{"formula": "amorphous In-Ga-Zn oxide (In:Ga:Zn = 1:3:6)", "case": "Zn atom (neighbours O at 1.83, 1.88 and 1.89 Å; nearest metal Zn at 2.99 Å; 2.62 Å from the defect) at an O vacancy (charge +2; the missing O was bonded to 4 Zn; nearest metals Zn at 2.1 Å, Zn at 2.6 Å, Zn at 2.8 Å, Zn at 2.9 Å and Ga at 3.5 Å)", "xc": "r²SCAN", "remark": "not checked against measurements; a learned potential made the glass; without the cell's charged background, about 0.2 eV higher per unit of positive charge; with the core hole its sign may differ", "initial-state Zn 1s binding-energy shift (relative to its element's mean in the defect-free film) [eV]": 0.89, "initial-state Zn 1s binding-energy shift (relative to the same atom without the defect) [eV]": 1.18}
{"formula": "monoclinic HfO2", "sg": "P21/c", "case": "defect pair of the H interstitial and Ca incorporated on the Hf sublattice, spin magnetic moments of 1 and 0 μB in charge states +2 and +1, respectively", "xc": "r²SCAN", "remark": "the same atoms are lower as another defect; one charge would lose its carrier to a band; such energies were too low in their lab check", "vertical emission energy if radiative (electron capture at charge +2) [eV]": 3.72}
{"formula": "near-interface Si dangling bond backed by three Si, HfO2 on Si(001)", "case": "0.6 Å into the Si from interface 1, the upper (001) face of Si against HfO2, total charge +1, reaction: Si-H → bare Si + H in a nearby bond", "xc": "r²SCAN", "remark": "one path at one site in one model; the same calculation in HSE06 missed its lab check", "reverse barrier [eV]": 0.93}
{"formula": "(100) slab in vacuum with 7 cation layers cleaved from bulk rock-salt MgO (space group Fm-3m)", "case": "3×3 cell with bare faces: 1 Be substituted for Mg, 79 Å² cell, dopant layer = outermost cation layer", "xc": "one-shot HSE06 on r2SCAN+rVV10 orbitals and geometries", "remark": "not checked against measurements", "solution energy (taking up wurtzite BeO and giving off rock-salt MgO) [eV per Be]": 1.533}
{"formula": "wurtzite AlN", "sg": "P63mc", "case": "Pd incorporated on the Al sublattice, charge state -1, S = 1, approximately Cs symmetry", "xc": "HSE06", "net spin on all the Al atoms [electrons]": 0.07, "net spin on all the N atoms [electrons]": 0.76, "net spin on all the Pd atoms [electrons]": 1.17}
{"formula": "atomic Cl adsorbed on Si-terminated NbSi2(10-12) precovered with 11.7 F per nm²", "case": "1.53 nm² cell", "xc": "rev-vdW-DF2", "remark": "this method missed its lab check on clean surfaces; the surface itself rearranges; the layer rearranges into a lower form than its reference; the layer has a lower arrangement that the search missed; may include a further rebuilding of the surface", "adsorption energy (negative if bound) [eV]": -3.75}
{"formula": "β-Ga2O3", "sg": "C2/m", "case": "Cd on Ga's site, charge 0, spin 1/2, on the Ga site with 6 O at a mean 2.00 Å, about C1 symmetry, nucleus: O with 2 Ga at 1.80 to 1.81 Å and 1 Cd at 2.11 Å, 3.19 Å from the atom with the most spin", "xc": "r2SCAN on HSE06 geometries", "quadrupole coupling eQVzz/h of ¹⁷O [MHz]": 6.44, "net spin on the atom (in its Voronoi cell) [electrons]": 0.040}
{"formula": "gas-phase EI fragmentation pathway TeF6 + e⁻ → TeF5 + F⁺ + 2e⁻", "xc": "CCSD(T)//ωB97X-D3(BJ)", "remark": "not checked against measurements", "thermochemical threshold energy at 0 K [eV]": 21.89}
{"formula": "amorphous gallium zinc oxide with an atomic Ga:Zn ratio of 1:2", "case": "Ga atom (with a share of the trapped electrons; neighbours O at 1.87, 1.89 and 1.99 Å; nearest metal Zn at 2.40 Å; 1.77 Å from the defect) at an O vacancy with one H 3.8 Å away (charge -1; as H on metal; the missing O was bonded to 2 Ga and 1 Zn; the metals nearest to the vacant site are Zn at 1.7 Å, Ga at 1.8 Å, Zn at 2.1 Å, Zn at 2.4 Å and Zn at 2.8 Å)", "xc": "HSE06 on r2SCAN geometries", "remark": "such values missed their lab check; a learned potential made the glass; metals trap two of the electrons, and in HSE06 such forms are almost never as stable as charge +1", "quadrupole coupling C_Q of ⁷¹Ga [MHz]": -29.0, "field-gradient asymmetry η": 0.65}
{"formula": "a C dangling bond (backed by three Si) near the interface of SiO2 on the polar faces of 4H-SiC", "case": "0.8 Å into the 4H-SiC from interface 2, the C face, (000-1), of 4H-SiC against SiO2, total charge 0, reaction: C-H + NH3 → C-NH2 + H2", "xc": "HSE06 + transition-state theory with a kT/h prefactor", "remark": "one path at one site in one model; an end point may not be fully relaxed; not checked against measurements", "log10 of the zero-point-corrected forward rate per second (at 125 °C)": -47.7, "log10 of the zero-point-corrected forward rate per second (at 400 °C)": -22.7, "log10 of the zero-point-corrected reverse rate per second (at 125 °C)": -29.8, "log10 of the zero-point-corrected reverse rate per second (at 400 °C)": -12.1}
{"formula": "free-standing (101) slab of tetragonal (P42/nmc) ZrO2 with 6 cation layers", "case": "indexed on a 3.6 × 3.6 × 5.2 Å cell, with 2 H2O taken up on each face, doped with 1 Si for Zr per 45 Å² cell, dopants in the second cation layer", "xc": "LDA on r2SCAN+rVV10 geometries", "remark": "the same calculation in r2SCAN+rVV10 missed its lab check", "segregation energy from the film's middle (negative if favorable) [eV per Si]": -0.799}
{"formula": "reaction Ir(EtCp)(chd)* → Ir(chd)* + (EtCp)* on Ir(111) precovered with 5.6 NH per nm²", "case": "1.61 nm² cell, chd: 1,3-cyclohexadiene", "xc": "harmonic transition-state theory on rev-vdW-DF2", "remark": "this method missed its lab check on clean surfaces' barriers; the layer rearranges into a lower form than its reference; counts from the reactant's rearranged layer; the top may be too high, as its layer is in a higher form than the reactant's; the search may have missed a lower arrangement of the layer; the path may rise further; only an estimate, as no saddle converged; may be too fast, as any rise to the separated fragments isn't counted", "log10 of the forward rate constant in s⁻¹ (200 °C)": -3.2, "log10 of the forward rate constant in s⁻¹ (300 °C)": -0.4, "log10 of the forward rate constant in s⁻¹ (400 °C)": 1.6}
{"formula": "amorphous In-Ga-Zn oxide (In:Ga:Zn = 1:2:1)", "case": "O atom (bonded to 1 In, 1 Ga and 1 Zn; 3.22 Å from the defect) at an O vacancy holding one H (charge -1; as H on metal; the missing O was bonded to 1 In and 2 Ga; nearest metals Ga at 1.9 Å, Ga at 1.9 Å, Zn at 3.0 Å, Ga at 3.1 Å and Ga at 3.2 Å)", "xc": "r²SCAN", "remark": "not checked against measurements; a learned potential made the glass; it may ionize in a larger cell; metals trap two of the electrons, and in HSE06 such forms are almost never as stable as charge +1; includes a lasting rearrangement of the glass; without the cell's charged background, about 0.2 eV higher per unit of positive charge; with the core hole its sign may differ", "initial-state O 1s binding-energy shift (relative to its element's mean in the defect-free film) [eV]": -0.20, "initial-state O 1s binding-energy shift (relative to the same atom without the defect) [eV]": -0.09}
{"formula": "the gas-phase abstraction Al(C2H5)3 + NH2 → Al(CH3CH)(C2H5)2 + NH3", "xc": "ωB97X-D3(BJ)", "activation entropy at 298 K and 1 bar (from separated reactants, doublet path) [J/(mol K)]": -151.0, "zero-point contribution to the activation enthalpy (from separated reactants, doublet path) [kJ/mol]": 3.4}
{"formula": "O vacancy near the Al2O3/As-terminated In0.5Ga0.5As(001) interface", "case": "a-Al2O3, 1.8 Å from interface 1 = upper As-terminated In0.5Ga0.5As(001) surface in contact with Al2O3, 4×Al coordination", "xc": "HSE06", "remark": "one site in one model; the carrier is trapped on other atoms nearby; this method missed its lab check", "effective correlation energy U (charge 0) [eV]": 1.54}
{"formula": "C", "sg": "Fd-3m", "case": "Si on C's site next to a vacancy of C, charge +1, spin 1/2, about C2h symmetry, nucleus: Si with 6 C at 1.98 to 2.00 Å, part of the defect, 1.98 Å from the atom with the most spin", "xc": "HSE06", "remark": "the isotropic part lacks core polarization", "principal ²⁹Si hyperfine value (smallest in size) [MHz]": 101, "principal ²⁹Si hyperfine value (middle in size) [MHz]": 104, "principal ²⁹Si hyperfine value (largest in size) [MHz]": 109}
{"formula": "MoBr4 on Si-terminated Mo5Si3(110)", "xc": "detailed balance with unit sticking on rev-vdW-DF2", "remark": "this method missed its lab check on binding energies; some starts fell apart, so it may be short-lived", "log10 of the desorption rate constant in s⁻¹ (200 °C)": -14.7, "log10 of the desorption rate constant in s⁻¹ (300 °C)": -9.0, "log10 of the desorption rate constant in s⁻¹ (400 °C)": -5.1}
{"formula": "•N≡Si2Ga dangling bond with an added H, near the interface of Si3N4 on polar-face Al0.25Ga0.75N", "case": "1.4 Å deep in a-Si3N4 beyond interface no. 1 (metal-polar Al0.25Ga0.75N(0001))", "xc": "HSE06", "remark": "one site in one model; a lower structure may be missing; not checked against measurements", "binding energy (positive if bound) relative to a free H atom (Fermi level at mid-gap of Al0.25Ga0.75N) [eV]": 3.74, "binding energy (positive if bound) relative to a free H atom (Fermi level at the CBM of Al0.25Ga0.75N) [eV]": 1.88}
{"formula": "amorphous indium zinc oxide with an atomic In:Zn ratio of 1:3", "case": "O atom (bonded to 1 In and 2 Zn; 2.99 Å from the defect) at an O vacancy with one H 3.0 Å away (charge -1; as H on metal; the missing O was bonded to 1 In and 3 Zn; the metals nearest to the vacant site are Zn at 1.4 Å, Zn at 1.5 Å, In at 2.1 Å, Zn at 2.5 Å and Zn at 3.2 Å)", "xc": "HSE06 on r2SCAN geometries", "remark": "such values missed their lab check; a learned potential made the glass; it may ionize in a larger cell; metals trap two of the electrons, and in HSE06 such forms are almost never as stable as charge +1", "quadrupole coupling C_Q of ¹⁷O [MHz]": 3.45}
{"formula": "ZnInGaO4", "sg": "R3m", "case": "Ag incorporated on the In sublattice, ordered structure, neutral charge state, 2 unpaired electrons", "xc": "HSE06 (partly with r2SCAN force constants) + T-matrix", "remark": "not checked against measurements; leaves out scattering by the defect's spin or reorientation; the change in the bonds probably reaches beyond the atoms calculated; the real, disordered material conducts heat much less well", "lowest resonant phonon-scattering frequency (sharp or broad, from the scattering phase shifts) [THz]": 3.5}
{"formula": "reaction HfCpCl* → HfCl* + (Cp)* on Si-terminated HfSi(210) (axes b < c < a)", "xc": "harmonic transition-state theory on RPBE//rev-vdW-DF2", "remark": "a much lower path may exist", "log10 of the forward rate constant in s⁻¹ (200 °C)": -6.3, "log10 of the forward rate constant in s⁻¹ (300 °C)": -2.8, "log10 of the forward rate constant in s⁻¹ (400 °C)": -0.3, "log10 of the backward rate constant in s⁻¹ (300 °C, per site at unit coverages)": 10.7}
{"formula": "gas-phase dissociative electron attachment e⁻ + Mo(NtBu)(NH2) → Mo(NtBu) + NH2⁻", "xc": "CCSD(T)//ωB97X-D3(BJ)", "remark": "not checked against measurements; a ground state's spin is unsure; spin-contaminated", "thermochemical threshold energy at 0 K [eV]": 3.21}
{"formula": "fluorinated wurtzite ZnO (10-10) surface with an F coverage of 11.9 nm⁻²", "case": "ligand transfer F* + CH3OH → OCH3* + HF, which hands OCH3 to a top Zn atom (originally bonded to 4 F and 1 O), 1.34 nm^2 surface supercell", "xc": "rev-vdW-DF2//r2SCAN+rVV10", "remark": "r2SCAN+rVV10 missed its lab check on barriers; a higher saddle may lie on the way; the surface is metastable, as it has a lower form", "activation barrier (from the adsorbed state) [eV]": 0.46, "transition-state energy (relative to the separated reactants) [eV]": -0.30, "reverse barrier (from the adsorbed products) [eV]": 0.08, "overall barrier (largest rise from any state to a later one, desorption included) [eV]": 0.67}
{"formula": "SrTiO3 in non-crystalline form", "case": "reaction Ti-O + NH3 → Ti-NH2 + H-O of one molecule with one Ti-O bond, at one 1.92 Å bond picked as typical, with the attacked Ti bonded to 5 O, and the leaving O to 3 Ti and 2 Sr at angles of 84°, 92°, 102° and 114° to the bond", "xc": "transition-state theory on r2SCAN+rVV10", "remark": "not checked against measurements; a learned potential made the glass; other bonds change too; the search is unsure in glasses with a metal; the attacked bond doesn't fully break; no tunnelling or back reaction", "log10 of the rate per bond in s⁻¹ (in equilibrium with the gas at 1 bar, 400 °C)": -10.5, "log10 of the rate per bond in s⁻¹ (in equilibrium with the gas at 1 bar, 900 °C)": -3.9}
{"formula": "SiH2Cl2* → SiH2Cl* + Cl* elementary reaction on Si-terminated CoSi2 ((111) facet) with 3.4 ethylcyclopentadienyl groups per nm² preadsorbed", "case": "cell cross-section 1.49 nm^2", "xc": "rev-vdW-DF2", "remark": "not checked against measurements; the layer rearranges into a lower form than its reference; the layer has a lower arrangement that the search missed", "reaction energy (each species adsorbed separately) [eV]": 0.41}
{"formula": "near-interfacial H_i defect in an a-Al2O3/a-Si3N4 stack", "case": "site in a-Si3N4 at 2.3 Å from interface no. 2, bound to 1 N in the +1 state and to 1 Al plus 1 Si in the -1 state, Fermi energy at the a-Si3N4 valence band edge, vs. H2 molecules", "xc": "r²SCAN", "remark": "one site in one model; its depth differs with its charge; not checked against measurements", "formation energy (charge -1) [eV]": 1.30}
{"formula": "fluorinated α-Al2O3(0001), with 10.2 F per nm²", "case": "ligand transfer F* + Ga(CH3)3 → CH3* + GaF(CH3)2, which hands CH3 to a top Al atom (originally bonded to 2 O and 2 F), 1.37 nm² cell", "xc": "RPBE//r2SCAN+rVV10", "remark": "not checked against measurements; a ligand has nearly transferred in the adsorbed state; the starting site has a lower form", "adsorption energy before reaction (negative if bound) [eV]": 0.05}
{"formula": "V_O near the m-HfO2(001)/a-SiO2 interface", "case": "0.8 Å into the monoclinic HfO2 from interface 2, total charge 0, reaction: among the atoms of the O vacancy + H2, a step that forms Hf-H", "xc": "RPBE", "remark": "one path at one site in one model; the start was held apart, and is no minimum; not checked against measurements", "reaction energy (final less initial state) [eV]": -1.70}
{"formula": "Al2O3 on Si(001)", "case": "O vacancy (charge +2; 3.8 Å into the amorphous Al2O3 from the interface; nearest its centre are Al at 2.0 Å, O at 2.0 Å and O at 2.4 Å) in a stack", "xc": "PBEsol on HSE06 geometries", "remark": "atoms' shifts narrowly missed their lab check; one small model of the interface; includes a wider rearrangement of the stack; an unsure alignment", "initial-state Al 2p binding-energy shift caused by the defect (one atom 3.1 Å from the defect's centre, the higher in value of 2 sorts there) [eV]": 0.62, "initial-state Al 2p binding-energy shift caused by the defect (one atom 3.4 Å from the defect's centre) [eV]": 0.49, "initial-state O 1s binding-energy shift caused by the defect (one atom 3.4 Å from the defect's centre) [eV]": 0.00, "initial-state Al 2p binding-energy shift caused by the defect (one atom 3.7 Å from the defect's centre) [eV]": 0.23, "initial-state Al 2p binding-energy shift caused by the defect (one atom 3.8 Å from the defect's centre) [eV]": 0.83}
{"formula": "wurtzite GaN", "sg": "P63mc", "case": "vacancy of Ga next to interstitial F, net spin 1 μB at charge +1 and 2 μB at charge 0", "xc": "HISS", "remark": "the spin is unsure; may be a broken-symmetry spin state; the same atoms are lower as another defect; such barriers missed their lab check, and real ones can be far lower", "classical capture barrier from the configuration-coordinate curves (hole capture at charge 0) [eV]": 0.26, "Marcus capture barrier (hole capture at charge 0) [eV]": 0.24}
{"formula": "a bilayer of HfSSe (Se-Hf-S from the bottom) on SnS2 in AbC AcB stacking", "case": "sites lettered from the bottom, anions in capitals, strained to a common lattice", "xc": "LDA", "remark": "not checked against measurements", "valence band maximum relative to the vacuum above [eV]": -5.778, "conduction band minimum relative to the vacuum above [eV]": -5.390}
{"formula": "zincblende BP", "sg": "F-43m", "case": "Ti interstitial, net charge: +1, number of unpaired electrons: 3", "xc": "HSE06", "distance from Ti to B (the 4 nearest B) [Å]": 2.07, "stretching force constant between Ti and B (the 4 nearest B) [eV/Å²]": 10.0, "distance from Ti to P (the 6 nearest P) [Å]": 2.39, "stretching force constant between Ti and P (the 6 nearest P) [eV/Å²]": 9.3}